Computed values

Formula & Space group & Case & Theory & Remark & Result \\
\hline
Ir4Ni2Pd3 & Immm, no. 71 & - & DFT (PBEsol) & - & DOS near E_F (about ±0.2 eV) 1.571 states/eV per atom \\
γ-molybdenum monocarbide & - & +5.4% shear, axes [0001] and [11-20] & TM & - & DOS near E_F (about ±0.2 eV) 0.217 states/eV per atom; Fermi velocity averaged over the Fermi surface 5.510 10⁵ m/s; total energy per atom referenced to zero strain 25.52 meV/atom; shear stress component 14.59 GPa \\
Mg5PrLu2 & I4/mmm, no. 139 & - & DFT (PBEsol) & doubtful: the run may have ended in a false, metastable or unconverged electronic or spin state & DOS near E_F (about ±0.2 eV) 2.450 states/eV per atom; degree of spin polarisation around E_F 70.38 % \\
Fe6GaSn & P-6m2, no. 187 & at the lattice parameters of Fe6GaGe & r2SCAN meta-GGA & - & DOS near E_F (about ±0.2 eV) 0.542 states/eV per atom; degree of spin polarisation around E_F -25.57 %; maximum local spin moment 2.536 Bohr magnetons \\